{"formula": "CaSi", "sg": "Cmcm", "case": "stoichiometric crystal", "xc": "RPBE + transition-state theory with r²SCAN vibrations", "remark": "the same calculation in r2SCAN missed its lab check on diffusion in compounds; a lower path may exist", "Arrhenius activation energy of the a-axis net-transport diffusion coefficient (not the tracer one) of Ca at 300 °C [eV]": 2.40, "log10 of the mass-transport (non-tracer) diffusion coefficient of Ca along the a axis in cm²/s at 100 °C": -33.1, "log10 of the mass-transport (non-tracer) diffusion coefficient of Ca along the a axis in cm²/s at 300 °C": -21.8, "log10 of the mass-transport (non-tracer) diffusion coefficient of Ca along the a axis in cm²/s at 400 °C": -18.7}
{"formula": "CaSi2", "sg": "R-3m", "case": "stoichiometric crystal", "xc": "r²SCAN + transition-state theory with r²SCAN vibrations", "remark": "this method missed its lab check on diffusion in compounds; a lower path may exist", "activation energy for net-transport (non-tracer) diffusion of Ca along the c axis at 300 °C [eV]": 5.21, "log10 of the mass-transport (non-tracer) diffusion coefficient of Ca along the c axis in cm²/s at 100 °C": -67.5, "log10 of the mass-transport (non-tracer) diffusion coefficient of Ca along the c axis in cm²/s at 300 °C": -42.9, "log10 of the mass-transport (non-tracer) diffusion coefficient of Ca along the c axis in cm²/s at 400 °C": -36.1, "D_0,c(Ca), net-transport diffusivity, not tracer [cm²/s]": 800, "activation volume for net-transport (non-tracer) diffusion of Ca along the c axis [atomic volumes]": 2.61}